First-principles data

Formula & Symmetry & Case & Method & Remark & Result \\
\hline
reaction Ir(CH2CHCCH2)(Cp)* → Ir(Cp)* + CH2CHCCH2* on Ir(211) & - & - & harmonic transition-state theory on optB88-vdW//rev-vdW-DF2 & the same calculation in rev-vdW-DF2 missed its lab check on barriers & log10 of the forward rate constant in s⁻¹ at 200 °C 10.6; log10 of the forward rate constant in s⁻¹ at 300 °C 11.2; log10 of the forward rate constant in s⁻¹ at 400 °C 11.6; common logarithm of the rate constant of the back reaction in s⁻¹ per site, at 300 °C and unit coverages 7.5 \\
silicon (100) surface (2×1) whose dimers each carry one hydrogen atom and one OH group, with all the groups on the same side of the row & - & surface Si atom (bonded to O and 2 Si, and to O of the adsorbate; 1.5 Å below the adsorbate-free surface's top heavy atom) beside reacted CF3COOH (inserted into a surface Si-Si bond), adsorbed at a surface density of 0.85 × 10¹⁴ per cm² & HSE06 ΔSCF on r2SCAN+rVV10 geometries & other products may be lower & Si 2p3/2 BE (vs. E_vac of the adsorbate-free surface, one-point calibration to experiment) 105.45 eV; Si 2p3/2 chemical shift referenced to the substrate's own Si 2p3/2 line 1.77 eV \\
amorphous Ta₂O₅ surface with an OH density of 4.7 nm⁻² & - & reaction MoCl5 → MoCl4* + Cl* at a full inhibitor layer of ethanol (bound by EtOH + OH* → C2H5O* + H2O; 4.7 per nm²), surface cell area 1.27 nm², p = 10 Pa & transition-state theory on optB88-vdW//r2SCAN+rVV10 & not checked against measurements; an unconfirmed saddle; one patch of a glass that a learned potential made; the slab has a lower form; with estimated vibrations & log10[k(400 °C)/s⁻¹] for the adsorbed precursor state reacting 9.4 \\
gaseous SiCl3(OiPr) & - & name: trichloro(isopropoxy)silane & r2SCAN-D4//ωB97X-D3(BJ) & not checked against measurements & vertical ionization energy 10.21 eV; adiabatic ionization potential 9.76 eV; electron affinity (adiabatic) 0.51 eV; vertical electron detachment energy of the anion 2.61 eV \\
ion-pair production in the gas phase (e + RhCl₂ → RhCl⁺ + Cl⁻ + e) & - & - & PBE0-D3(BJ)//ωB97X-D3(BJ) & not checked against measurements & minimum energy thermochemically required for the reaction at 0 K 8.61 eV \\
an isolated pair of neutral Be and Al atoms & - & lowest electronic state found, relative to the separate atoms & scalar-relativistic CCSD(T) & not checked against measurements & pair interaction energy at an interatomic distance of 2 Å 0.135 eV; pair interaction energy at an interatomic distance of 2.2 Å -0.329 eV \\
β-Si3N4 & P63/m & Mg on Si's site next to a vacancy of N, in its lowest form at each charge & DD-r2SCAN & the supercell may bias an open shell's anisotropy; not checked against measurements & formation energy shift per percent of tensile biaxial (001) strain, q = -2, at EF = EV -169 meV/%; dE_f/dε for uniaxial stress ∥ [100] (ε > 0 in tension, q = -2, EF = E_VBM, min. over orientations) -134 meV/%; formation energy change per unit tensile strain under [100] uniaxial stress, highest value over orientations, q = -2, EF at the valence band maximum 12 meV/% \\
W & Im3̄m & antimony on the tungsten sublattice at the γus configuration for (110) slip by 1/2[11̄1] & PBEsol on r2SCAN geometries & not checked against measurements & segregation energy at the site closest to the fault plane (negative = bound) -1.099 eV \\
homoepitaxial Rh adatom on fcc Rh(331) & - & ideal, unreconstructed surface & DFT (PBEsol) & not checked against measurements & E^f with respect to bulk 0.59 eV \\
monolayer SnSe2 on a polar monolayer of α-In2Se3-type In2S3 & - & 1×1 on 1×1 cells, the polar layer strained to fit, the polar layer's dipole away from SnSe2, which lies on its sixfold side & r2SCAN+rVV10 & not checked against measurements & interlayer binding energy 16.12 meV/Å^2; interlayer spacing d (between the facing atomic planes) 3.070 Å; ΔV (vacuum above minus vacuum below) -1.611 V; electron transfer to SnSe₂ from the polar layer -1.17 ×10¹² cm⁻² \\
zinc-blende AlAs & - & pair made of O on the As site and Si on the Al site, charge +1, C3v symmetry, local vibrational mode: the 4th highest of 5, in a phonon gap & DFT (r2SCAN) & its lab check passed, but had no case like this & wave number within the harmonic approximation 251 cm⁻¹; harmonic LVM frequency ω with ³⁰Si instead of ²⁸Si as the defect Si atom 246 cm⁻¹ \\
ligand redistribution HfCl₄(g) + AlH₃(g) → HfHCl₃(g) + AlH₂Cl(g) & - & - & ωB97X-D3(BJ) & - & entropy change of the reaction at 298 K and 1 bar 27.4 J/(mol K); ΔZPE_rxn 2.9 kJ mol⁻¹ \\
amorphous porous organosilicate (SiCOH) with a 2:3 molar ratio of methyl groups to silicon (Si₂₇C₁₈O₄₅H₅₄ structural model) & - & reaction Si-O + HBr → Si-Br + H-O of one molecule with one Si-O bond, one 1.63 Å bond chosen for a low-energy final state, first coordination shell 3 O + 1 C around the attacked Si and 2 Si around the leaving O, whose bond angle is 151° & PBE0-D3(BJ) on r2SCAN+rVV10 geometries & the same calculation in r2SCAN+rVV10 missed its lab check on reaction energies; the glass is a bond-switching model & product-state energy with the free molecule plus empty glass as the zero of energy (negative = more stable) -0.26 eV \\
surface obtained from clean α-Al₂O₃(0001) by exchanging 5.1 O/nm² for 2 F apiece & - & simulation cell with a 1.37 nm² cross-section parallel to the surface & r2SCAN+rVV10 & - & mean atoms-in-molecules (AIM) charge by Bader partitioning for added F with Al coordination number 2 -0.90 e; mean F-Al bond length for added F bonded to 2 Al 1.828 Å \\
rutile TiO₂ with 1 O replaced by N and 1 by F in a supercell of 16 formula units & - & lowest arrangement found, stress-free, space group Fmm2, the ideal rutile cell's axes a ≤ b & r2SCAN+rVV10 & not checked against measurements; functionals disagree on how polar it is; the cell is polar, so this may be a frozen ferroelectric's response; undoped rutile TiO2 comes out much too soft; includes local shifts around the defects & ionic polarization calculated from formal charges 2.4 μC/cm² \\
HfSiO₄ & I4₁/amd & Mo on the Hf site & DFT (r2SCAN) & the spin is unsure & number of unpaired spins in charge state +2 0.0; number of unpaired spins in charge state +1 1; number of unpaired spins in charge state 0 2; number of unpaired spins in charge state -1 3; number of unpaired spins in charge state -4 2; m_loc(Mo), q = +1, PAW-sphere projection 0.87 μ_B \\
gas-phase electron-impact dissociative ionization HCN + e⁻ → N⁺ + CH + 2e⁻ & - & parent molecule: hydrogen cyanide & ωB97M-V//ωB97X-D3(BJ) & - & minimum energy thermochemically required for the reaction at 0 K 24.18 eV \\
Ta & Im3̄m & Ta vacancy (V_Ta) diffusion, diffusion of the material's own atoms & DFT (r2SCAN) & not checked against measurements & Em (3D) 0.79 eV \\
PtAl & P2₁3 & - & PBEsol on rescaled r2SCAN geometries & not checked against measurements & area-normalised bulk conductance in the ballistic limit ([111] direction, 300 K) 0.208 ×10¹⁵ S/m² \\
amorphous SiO₂ with a surface Si-CH₃ density of 4.1 nm⁻² & - & etch step (*O)3Si(CH3) + HCl(g) → (*O)2SiCl(CH3) + *OH (HCl breaking the Si-O back bond), initial coordination shell of the reacting Si: 3 O at 1.61, 1.64 and 1.66 Å plus 1 C at 1.84 Å, scissile bond 1.66 Å, supercell area 1.45 nm² & r2SCAN+rVV10 & one patch of a glass that a learned potential made; one site of one small amorphous model & zero-point energy correction to the barrier relative to the adsorbed reactant 0.05 eV; ZPE(TS) − ZPE(separated reactants) 0.09 eV; ZPE correction to the reactant adsorption energy 0.04 eV \\
step in which adsorbed CHCHCHCH and adsorbed O react to give adsorbed CHCHCHC and adsorbed OH on Mo(110) & - & - & r2SCAN+rVV10//rev-vdW-DF2 & not checked against measurements & reaction energy with each species adsorbed separately 0.75 eV \\
gas-phase dissociative electron attachment e⁻ + AlCl3(SMe2) → AlCl2(SMe2) + Cl⁻ & - & - & PBE0-D3(BJ)//ωB97X-D3(BJ) & not checked against measurements & minimum energy thermochemically required for the reaction at 0 K 1.61 eV \\
Si-doped monoclinic ZrO₂ (P21/c) with 6.25% of cation sites doped and uncompensated O vacancies on 3.12% of O sites & - & zero pressure, one Zr₃₀Si₂O₆₂ SQS & DFT (r2SCAN) & not checked against measurements & shortest edge length of the pseudo-cubic unit cell 5.157 Å; intermediate pseudocubic lattice parameter 5.185 Å; maximum pseudocubic lattice parameter 5.370 Å \\
gas-phase reaction GeMe3(NHEt) → GeMe3 + NHEt & - & - & PBE0-D3(BJ) & - & interatomic distance from germanium to the nitrogen atom of the leaving ligand in the reactant 1.846 Å; total Mayer-Wiberg bond order to the leaving ligand 0.86; relaxed force constant of the bond that breaks 307 N/m; total Bader charge of the departing ligand in the reactant complex -0.56 e; unrelaxed electronic dissociation energy 348 kJ mol⁻¹ \\